Crystal & Space group & Functional & Result \\
\hline
intermetallic PbBi$_3$ & R$\bar{3}$m & r2SCAN+rVV10 & volume 34.3 Å^3/atom \\
intermetallic ErHg$_2$Cd & Fm$\bar{3}$m & DFT-LDA & bulk modulus B 92 GPa \\
W$_3$O$_8$ (tungsten oxide) & Cmmm & r2SCAN meta-GGA & polarization-dependent reflectance difference (555 nm) 60 points \\
intermetallic Mg$_5$In$_2$Ga (211) surface & I4/mcm & r2SCAN meta-GGA & surface formation energy 0.65 J/m^2 \\